First-principles data

* In$_{4}$Sn$_{5}$ (space group I4/mmm, tetragonal), neutral In-site vacancy, In-rich case, periodic cell with 27 atoms: PET-OMat-S (machine-learned potential) defect formation energy 0.37 eV
* Nb3In (space group P4/mmm), neutral Nb-on-In antisite, 32-atom cell, Nb-rich: hybrid DFT (HSE06) (remark: doubtful: it includes the strain energy of another functional's geometry) defect formation energy 0.27 eV
* Sr$_{3}$Pt$_{4}$Al$_{4}$ (space group I$\bar{4}$2m, tetragonal), neutral Pt-on-Al antisite defect, 33-atom cell, chemical potentials of the pure elements: hybrid DFT (HSE06) (remark: doubtful: it includes the strain energy of another functional's geometry) defect formation energy 0.51 eV
* Y$_{8}$GaAl$_{2}$ (space group P$\bar{1}$, triclinic), neutral Y self-interstitial, 33-atom cell, chemical potentials of the pure elements: hybrid DFT (HSE06) (remark: doubtful: it includes the strain energy of another functional's geometry) defect formation energy 1.72 eV
* Sc$_{4}$Sb$_{3}$Se (space group Cmmm, orthorhombic), neutral Sb-on-Sc antisite defect (next to 4 Sb and 2 Se), 32-atom cell, chemical potentials of the pure elements: SevenNet-l3i5 (machine-learned potential) defect formation energy 2.83 eV
* Sc$_{4}$CN (space group P2/m, monoclinic), neutral Sc-site vacancy (next to 1 C and 2 N), 24-atom cell, chemical potentials of the pure elements: r²SCAN+D3(BJ) defect formation energy 3.30 eV
* Rh5Pt2 (space group I4/mmm), neutral Rh vacancy (site 2 of 3), 35-atom cell, Rh-rich: hybrid DFT (HSE06) (remark: doubtful: it includes the strain energy of another functional's geometry) defect formation energy 1.42 eV
* ZrNbB$_{2}$ (space group Amm2, orthorhombic), neutral Zr-site vacancy, 28-atom cell, chemical potentials of the pure elements: DFT (r2SCAN) defect formation energy 5.26 eV
* Ba$_{2}$Pt$_{3}$ (space group C2/c, monoclinic), neutral Pt self-interstitial, Ba-rich case, periodic cell with 30 atoms: PET-OMAD-S (machine-learned potential) defect formation energy 2.74 eV
* Y$_{8}$GeSe$_{3}$S$_{3}$ (space group R$\bar{3}$m, rhombohedral), neutral S-site vacancy, 30-atom cell, chemical potentials of the pure elements: PET-OMat-S (machine-learned potential) defect formation energy 4.34 eV
* Fe$_{6}$Co$_{3}$PtNi$_{2}$ (space group Imm2, orthorhombic), neutral Pt-on-Co antisite defect (site 3 of 3), 36-atom cell, chemical potentials of the pure elements: PET-OMat-S (machine-learned potential) (remark: doubtful: it relaxed to a cell whose proportions differ from the given one's by over 8%) defect formation energy -0.34 eV
* LaNiGa (space group P6$_{3}$/mmc, hexagonal), neutral Ga-site vacancy, 24-atom cell, chemical potentials of the pure elements: DFT (PBEsol) defect formation energy 1.74 eV